[PBEsol] Ti2Si3C5 in Imm2, neutral C vacancy (next to 4 Si), 50 atoms per supercell, pure elements as reference: formation enthalpy = 2.2 eV